Simulation summary

compound	symmetry	case	theory	ionization potential [eV]
zinc-blende LiCl	-	(110) surface plane, 15.4 Å thick film	DFT (LDA)	7.7
orthorhombic PdBaS2	Cmcm, No. 63	(110) surface plane, 17.0 Å thick film	DFT (PBEsol)	3.4